crystal; case; method; remark; E(−/2−) - E_VBM [eV]; E_CBM - E(−/2−) [eV]
gallium(III) nitride; scandium on the gallium site adjacent to lithium on the gallium site, total spin moment of 1 μB in the -1 charge state and 0 μB in the -2 charge state; r²SCAN; this method missed its lab check; 0.69; 1.67